Simulation summary

[RPA@r2SCAN] InMg2Rh3 (space group Cmmm, No. 65) (remark: doubtful: it includes the strain energy of another functional's geometry): E_form = -0.53 eV/atom
[HSE06 hybrid DFT] Sn3S (space group R-3c): E_form = 0.12 eV/atom
[MS-PBEl] Sc4InGaN2 (space group P-6m2): E_form = -1.18 eV/atom
[r2SCAN meta-GGA] C2Hf2Zr (space group R-3m, No. 166): E_form = -0.92 eV/atom
[LAK] Ge3MoSiW (space group Cm, No. 8) (remark: doubtful: it includes the strain energy of another functional's geometry): E_form = 0.02 eV/atom
[RPA@r2SCAN] HfO4W (space group Cmmm, No. 65): E_form = -2.63 eV/atom
[HSE06 hybrid DFT] Ba4GePb2SiZn4 (space group Imm2, No. 44): E_form = -0.47 eV/atom
[HSE06 hybrid DFT] AgCdNaO4Sn (space group I-4, No. 82): E_form = -1.12 eV/atom
[DFT-LDA] In2ScY2 (space group Immm, No. 71) (remark: doubtful: it includes the strain energy of another functional's geometry): E_form = -0.41 eV/atom
[PET-OMat-S (machine-learned potential)] MgCN2 (space group Pnma): E_form = -0.68 eV/atom [measured: MgCN2 (R-3m): formation enthalpy = -61 kcal/mol (298 K)]
[DFT (PBEsol)] CuSi (space group Immm, No. 71): E_form = 0.00 eV/atom
[r2SCAN+D3(BJ)] Cl4O4Sc3V (space group Fmm2, No. 42): E_form = -3.04 eV/atom
[r2SCAN meta-GGA] BaCuGe2Si (space group I4mm, No. 107): E_form = -0.33 eV/atom
[HSE06 hybrid DFT] NiPtSrZn2 (space group Cmcm, No. 63): E_form = -0.45 eV/atom
[PET-OMat-S (machine-learned potential)] IrPtZnZr (space group I-4m2, No. 119): E_form = -0.79 eV/atom
[HSE06 hybrid DFT] In2Al5As6Sb (space group R3m) (remark: doubtful: it includes the strain energy of another functional's geometry): E_form = -0.47 eV/atom